formula, space group, functional, result
Ga₇AlSe₅S₃, "P3m1, #156", r2SCAN+D3(BJ), theoretical smallest direct gap 1.736 eV
NpRu₂Si₂, "I4/mmm, #139", rMS-RPBEl, formation energy -0.5 eV per atom